Within r2SCAN ΔSCF on r2SCAN+rVV10 geometries, a surface Si atom (bonded to H and 2 N, and to O of the adsorbate; 0.1 Å below the adsorbate-free surface's top heavy atom) beside reacted O3 (split into OH (with H from the slab, on Si), O (on Si) and O (on N)) on β-Si3N4(0001) with 6.0 Si-H and 6.0 NH per nm² (coverage 0.67 per nm²) (remark: its lab check passed, but had no case like this; other products may be lower) is found to have a Si 2p3/2 core-level binding energy (CLBE, from the surface's pre-adsorption vacuum level, aligned to one measured peak) of 104.65 eV, a Si 2p3/2 BE shift from the substrate signal of -0.97 eV, a Si 2p3/2 CLS in the initial-state approximation, relative to the substrate peak of -1.08 eV and a Si 2p3/2 XPS shift due to final-state effects, measured from the substrate's own peak of 0.11 eV.